First-principles data

- gas-phase ion-pair formation e⁻ + PhNMe2 → Ph⁺ + NMe2⁻ + e⁻, parent molecule: N,N-dimethylaniline: B2GP-PLYP-D3(BJ)//ωB97X-D3(BJ) (remark: not checked against measurements) thermochemical threshold energy at 0 K 11.69 eV
- H abstraction from adsorbed SiHOC(CH3)(CHC(CH3)(O)), giving SiOC(CH3)(CHC(CH3)(O))* + H*, on Ni/Si-terminated NiSi(111): harmonic transition-state theory on r2SCAN+rVV10//rev-vdW-DF2 (remark: the same calculation in rev-vdW-DF2 missed its lab check on barriers; the saddle has no imaginary mode on a rigid slab; the saddle is mainly another motion than the bond's breaking) log10 of the forward rate constant in s⁻¹ (200 °C) 7.9, log10 of the forward rate constant in s⁻¹ (300 °C) 8.6, log10 of the forward rate constant in s⁻¹ (400 °C) 9.1
- InGaZnO4 in the amorphous state, O atom (bonded to 2 Ga and 1 Zn; 2.67 Å from the defect) at an O vacancy holding one H (charge -1; as H on metal; the missing O was bonded to 1 Ga and 2 Zn; nearest metals Zn at 1.9 Å, Ga at 2.0 Å, Zn at 2.1 Å, Ga at 2.6 Å and Zn at 2.9 Å): LAK on r2SCAN geometries (remark: such values missed their lab check; a learned potential made the glass; metals trap two of the electrons, and in HSE06 such forms are almost never as stable as charge +1; includes a lasting rearrangement of the glass) quadrupole coupling C_Q of ¹⁷O 4.08 MHz
- α-arsenic(III) selenide, germanium atom occupying a selenium lattice site (Ge_Se), on the 4e site with 2 As neighbours at a mean 2.43 Å: DD-RSH-CAM (remark: a charge may not be stable) emission width at 300 K (hole capture at charge -1) 0.48 eV
- added nitrogen atom in amorphous W2N, mean over cells: r²SCAN (remark: not checked against measurements; the glass itself settled at a site, which makes this unsure; a learned potential made the glass) zero-point correction to the solution energy at the most stable site (from N2 gas) 0.02 eV
- quartz (silicon(IV) oxide) (space group P3221, #154), nitrogen atom occupying an oxygen lattice site (N_O), in its lowest form at each charge: r²SCAN (remark: the supercell may bias an open shell's anisotropy; not checked against measurements) slope of the formation energy with tensile biaxial strain in the (001) plane (charge 0) -14 meV/%, slope of the formation energy with tensile strain under uniaxial stress along [100] (charge 0, minimum over orientations) -17 meV/%, slope of the formation energy with tensile strain under uniaxial stress along [100] (charge 0, maximum over orientations) 4 meV/%
- slab model of the orthorhombic Pca21 HfO2 (001) surface (free-standing, 5 cation layers), polar axis c, bare, faces named by its polarization as cut: one-shot HSE06 on r2SCAN+rVV10 orbitals and geometries (remark: not checked against measurements; the film left that phase as it relaxed, and what it became depends on the search; the k-mesh can miss a band edge) ionisation energy (polarization's positive face) 8.23 eV, ionisation energy (polarization's negative face) 8.25 eV, electron affinity (polarization's positive face) 2.82 eV, electron affinity (polarization's negative face) 2.85 eV, computed band gap (counting any surface states) 5.41 eV
- clean (0001) facet of Ru, reaction C6H6N* + H2 → aniline + H* at a full inhibitor layer of aniline (bound by aniline → C6H6N* + ½ H2; 1.9 per nm²), 1.57 nm² cell, gas at 10 Pa: transition-state theory on optB88-vdW//r2SCAN+rVV10 (remark: r2SCAN+rVV10 missed its lab check on layers' densities and losses; the loss may only thin the layer) log10 of the net rate per site in s⁻¹, ignoring competing reactions (150 °C) -10.2, log10 of the net rate per site in s⁻¹, ignoring competing reactions (250 °C) -6.6, log10 of the net rate per site in s⁻¹, ignoring competing reactions (350 °C) -4.2, log10 of the net rate per site in s⁻¹, ignoring competing reactions (450 °C) -2.5